{"formula": "non-crystalline SiO2 with 4.1 surface OH groups per square nanometer", "case": "tetrakis(dimethylamido)hafnium adsorbed on a full inhibitor layer of acetic acid (bound by AcOH + OH* → C2H3O2* + H2O; 3.4 per nm²), 1.45 nm² cell", "xc": "transition-state theory on r2SCAN+rVV10", "remark": "not checked against measurements; one patch of a glass that a learned potential made; the slab has a lower form; with estimated vibrations", "activation energy for molecular desorption from the Arrhenius equation at 250 °C [eV]": 0.97, "log10(ν_des / s⁻¹) for desorption of the intact molecule at 250 °C": 22.3, "log10 of the molecular desorption rate constant in s⁻¹ at 150 °C": 10.7, "log10 of the molecular desorption rate constant in s⁻¹ at 250 °C": 13.0}
{"formula": "a-Si3N4 slab terminated by NH2 (4.3 nm⁻²) and NH (4.3 nm⁻²)", "case": "SiH3(NSi2H6) adsorbed, 1.16 nm² cell", "xc": "transition-state theory on r2SCAN+rVV10", "remark": "not checked against measurements; one patch of a glass that a learned potential made; the slab has a lower form", "activation energy for molecular desorption from the Arrhenius equation at 250 °C [eV]": 0.58, "log10(ν_des / s⁻¹) for desorption of the intact molecule at 250 °C": 17.5, "log10 of the molecular desorption rate constant in s⁻¹ at 150 °C": 10.5, "log10 of the molecular desorption rate constant in s⁻¹ at 250 °C": 11.9, "log10 of the molecular desorption rate constant in s⁻¹ at 350 °C": 12.8}
{"formula": "Ru(0001) (clean surface)", "case": "TiBr4 adsorbed, 1.01 nm² cell", "xc": "transition-state theory on rev-vdW-DF2//r2SCAN+rVV10", "remark": "this method missed its lab check on desorption; the adsorbed molecule has a nearly broken bond", "activation energy for molecular desorption from the Arrhenius equation at 250 °C [eV]": 3.70, "log10 of the molecular desorption rate constant in s⁻¹ at 150 °C": -26.9, "log10 of the molecular desorption rate constant in s⁻¹ at 250 °C": -18.4, "log10 of the molecular desorption rate constant in s⁻¹ at 350 °C": -12.7, "log10 of the molecular desorption rate constant in s⁻¹ at 450 °C": -8.6}
{"formula": "W(110) (clean surface)", "case": "tetrakis(dimethylamido)hafnium adsorbed, 1.13 nm² cell", "xc": "transition-state theory on r2SCAN+rVV10", "activation energy for molecular desorption from the Arrhenius equation at 250 °C [eV]": 3.99, "log10(ν_des / s⁻¹) for desorption of the intact molecule at 250 °C": 23.8, "log10 of the molecular desorption rate constant in s⁻¹ at 150 °C": -23.7, "log10 of the molecular desorption rate constant in s⁻¹ at 250 °C": -14.6, "log10 of the molecular desorption rate constant in s⁻¹ at 350 °C": -8.5, "log10 of the molecular desorption rate constant in s⁻¹ at 450 °C": -4.1}
{"formula": "Mo(110) (clean surface)", "case": "bis(acetylacetonato)dioxomolybdenum adsorbed on a full inhibitor layer of acetic acid (bound by AcOH → C2H3O* + O* + ½ H2; 3.9 per nm²), less one molecule per cell,, 1.54 nm² cell", "xc": "transition-state theory on r2SCAN+rVV10", "remark": "not checked against measurements; with estimated vibrations", "activation energy for molecular desorption from the Arrhenius equation at 250 °C [eV]": 3.86, "log10(ν_des / s⁻¹) for desorption of the intact molecule at 250 °C": 22.2, "log10 of the molecular desorption rate constant in s⁻¹ at 150 °C": -23.9, "log10 of the molecular desorption rate constant in s⁻¹ at 250 °C": -15.0, "log10 of the molecular desorption rate constant in s⁻¹ at 350 °C": -9.1}
{"formula": "amorphous HfO2 with 6.7 OH per nm²", "case": "trichloro(cyclopentadienyl)hafnium adsorbed on a full inhibitor layer of (dimethylamino)trimethylsilane (bound by SiMe3(NMe2) + H* → SiC3H9* + C2H7N; 2.5 per nm²), less one molecule per cell,, 1.19 nm² cell", "xc": "transition-state theory on rev-vdW-DF2//r2SCAN+rVV10", "remark": "not checked against measurements; one patch of a glass that a learned potential made; with estimated vibrations", "activation energy for molecular desorption from the Arrhenius equation at 250 °C [eV]": 0.98, "log10 of the molecular desorption rate constant in s⁻¹ at 150 °C": 8.2, "log10 of the molecular desorption rate constant in s⁻¹ at 250 °C": 10.5, "log10 of the molecular desorption rate constant in s⁻¹ at 350 °C": 12.0}
{"formula": "amorphous Al2O3 with 7.2 OH per nm²", "case": "MoOF4 adsorbed on a full inhibitor layer of (dimethylamino)trimethylsilane (bound by SiMe3(NMe2) + H* → SiC3H9* + C2H7N; 2.7 per nm²), less one molecule per cell,, 1.11 nm² cell", "xc": "transition-state theory on optB88-vdW//r2SCAN+rVV10", "remark": "not checked against measurements; one patch of a glass that a learned potential made; the slab has a lower form; with estimated vibrations", "activation energy for molecular desorption from the Arrhenius equation at 400 °C [eV]": 1.43, "log10 of the molecular desorption rate constant in s⁻¹ at 250 °C": 3.7, "log10 of the molecular desorption rate constant in s⁻¹ at 400 °C": 6.8, "log10 of the molecular desorption rate constant in s⁻¹ at 550 °C": 8.8}
{"formula": "bare Cu(100)", "case": "MoF6 adsorbed, 1.01 nm² cell", "xc": "transition-state theory on r2SCAN+rVV10", "activation energy for molecular desorption from the Arrhenius equation at 250 °C [eV]": 1.88, "log10(ν_des / s⁻¹) for desorption of the intact molecule at 250 °C": 15.2, "log10 of the molecular desorption rate constant in s⁻¹ at 150 °C": -7.3, "log10 of the molecular desorption rate constant in s⁻¹ at 250 °C": -2.9, "log10 of the molecular desorption rate constant in s⁻¹ at 350 °C": -0.1, "log10 of the molecular desorption rate constant in s⁻¹ at 450 °C": 2.0}